According to DFT (LDA), the (010) surface of ScCu3In2O6 [C2/m] (14.8 Å film) (remark: doubtful: it includes the strain energy of another functional's geometry) has a γ_surf of 1.1 J m⁻².
At the PET-OMAD-S (machine-learned potential) level, the (111) surface of fcc metallic silver (4.8 Å slab) shows a γ_surf of 1.0 J m⁻². In the lab, Ag (Fm-3m) shows a mean surface energy of 1.1 J/m².
At the DFT (PBEsol) level, the (100) surface of Ba2CaB2O6 [C2/m] (8.4 Å slab) shows a γ_surf of 0.8 J m⁻².
According to DFT (PBEsol), the (010) surface of TaWSi4 [Cmmm] (11.9 Å slab) has a γ_surf of 2.5 J m⁻².
According to DFT (r2SCAN), the (11-20) surface of CdGePAs [R3m] (10.2 Å slab) has a γ_surf of 0.3 J m⁻².
At the DFT (PBE) level, the (11-20) surface of TiCrC2 [R-3m] (8.8 Å slab) (remark: doubtful: it includes the strain energy of another functional's geometry) shows a γ_surf of 2.8 J m⁻².
At the DFT (PBE) level, the (100) surface of alpha-potassium acid fluoride (8.2 Å slab) (remark: doubtful: it includes the strain energy of another functional's geometry) shows a γ_surf of 0.3 J m⁻².
According to vdW-DF-cx, the (110) surface of Fe2CuNi [P4/mmm] (7.1 Å slab) (remark: doubtful: it includes the strain energy of another functional's geometry) has a γ_surf of 2.5 J m⁻².
According to PET-OMat-S (machine-learned potential), the (010) surface of Pb3Sn2S5 [C2/m] (11.7 Å slab) has a γ_surf of 0.1 J m⁻².
At the DFT (PBEsol) level, the (010) surface of ordered Ge0.5Si0.5O2 [P2_1/c] (8.7 Å slab) (remark: doubtful: it includes the strain energy of another functional's geometry) shows a γ_surf of 1.2 J m⁻².
According to DFT (r2SCAN), the (11-20) surface of InGaSe3 [R3c] (13.6 Å film) (remark: doubtful: it includes the strain energy of another functional's geometry) has a γ_surf of -0.1 J m⁻².
According to DFT (PBEsol), the (100) surface of GeZrO4 [Cmmm] (9.9 Å slab) (remark: doubtful: it includes the strain energy of another functional's geometry) has a γ_surf of 1.0 J m⁻².
According to PBEsol+D3, the (11-20) surface of BiGaO3 [R3c] (5.5 Å film) (remark: doubtful: it includes the strain energy of another functional's geometry) has a γ_surf of 1.2 J m⁻².
At the DFT (PBEsol) level, the (110) surface of V (vanadium metal) [Im-3m] (10.6 Å slab) (remark: doubtful: it includes the strain energy of another functional's geometry) shows a γ_surf of 2.6 J m⁻². In experiments on V (bcc, Im-3m), the mean surface energy is 2.5 J/m².
At the DFT (LDA) level, the (010) surface of Ga3AsSb2 [Imm2] (12.9 Å slab) shows a γ_surf of 0.6 J m⁻².
At the PET-OMAD-S (machine-learned potential) level, the (110) surface of TiMoSi2 [P2_1/m] (9.2 Å slab) shows a γ_surf of 2.2 J m⁻².
At the DFT (LDA) level, the (001) surface of rock salt lithium chloride (12.8 Å slab) (remark: doubtful: it includes the strain energy of another functional's geometry) shows a γ_surf of 0.3 J m⁻².
According to DFT (PBEsol), the (110) surface of TiNbRu2 [Fm-3m] (8.7 Å slab) has a γ_surf of 2.4 J m⁻².
According to revPBE+D3(BJ), the (11-20) surface of InGaPAs [R3m] (8.3 Å film) (remark: doubtful: it includes the strain energy of another functional's geometry) has a γ_surf of 0.9 J m⁻².
According to DFT (r2SCAN), the (010) surface of Sr2PdO3 [Immm] (7.9 Å film) has a γ_surf of 1.2 J m⁻².
At the DFT (PBEsol) level, the (100) surface of Ga5P2As3 [Imm2] (7.9 Å film) shows a γ_surf of 0.8 J m⁻².
At the PBE+D3(BJ) level, the (001) surface of rock-salt RbF [Fm-3m] (5.7 Å film) (remark: doubtful: it includes the strain energy of another functional's geometry) shows a γ_surf of 0.3 J m⁻².
According to PBE+D3(BJ), the (100) surface of LaCuOS (lanthanum copper oxysulfide) [P4/nmm] (8.0 Å slab) (remark: doubtful: it includes the strain energy of another functional's geometry) has a γ_surf of 1.1 J m⁻².
At the PET-OMat-S (machine-learned potential) level, the (100) surface of C38-type manganese aluminum germanide (3.9 Å slab) shows a γ_surf of 1.3 J m⁻².
According to DFT (PBE), the (110) surface of Ga4GeS8 [C2/m] (3.5 Å slab) (remark: doubtful: the cells may differ in a second way, such as a distortion that only some of them made, so their differences needn't come from the stated change) has a γ_surf of 0.2 J m⁻².
At the DFT (PBE) level, the (110) surface of RuAl2 [I4/mmm] (13.4 Å slab) shows a γ_surf of 1.7 J m⁻².
At the DFT (PBEsol) level, the (010) surface of Ge2N2O [Cmc2_1] (11.6 Å slab) shows a γ_surf of 1.6 J m⁻².
At the SevenNet-0 (machine-learned potential) level, the (100) surface of Ag2Se (disilver selenide) [Cmcm] (9.2 Å slab) shows a γ_surf of 0.1 J m⁻².
According to DFT (PBE), the (010) surface of CoPdNi2 [C2/m] (5.2 Å slab) has a γ_surf of 2.0 J m⁻².
According to DFT (PBE), the (11-20) surface of MgInAlO4 [R3m] (8.2 Å slab) (remark: doubtful: it includes the strain energy of another functional's geometry) has a γ_surf of 1.2 J m⁻².
According to MS2, the (11-20) surface of GaAl2P3 [P3m1] (7.7 Å slab) (remark: doubtful: it includes the strain energy of another functional's geometry) has a γ_surf of 1.0 J m⁻².
At the PBE+D3(BJ) level, the (010) surface of Cd2SnO4 [Pbam] (5.0 Å film) (remark: doubtful: it includes the strain energy of another functional's geometry) shows a γ_surf of 1.2 J m⁻².